DFT results

## the reaction HCOO* → HCO* + O* on W(110)
r²SCAN+rVV10//rev-vdW-DF2 results
remark: the same calculation in rev-vdW-DF2 missed its lab check; the saddle has no imaginary mode on a rigid slab; the saddle is mainly another motion than the bond's breaking
activation barrier relative to the adsorbed reactant: 0.24 eV

## [In(H2O)6]³⁺ + CH2N5⁻ ⇌ [In(CH3N5)(OH)(H2O)4]²⁺ + H2O in water, ligand, in any protonation state: 5-aminotetrazolate
r²SCAN-D4/SMD//B3LYP-D4 with 12 explicit outer waters results
remark: the same calculation in ωB97M-V/SMD missed its lab check; the method's mean absolute error on like measurements is 1.9 log units
decadic logarithm of the complexation constant at 25 °C: 6.0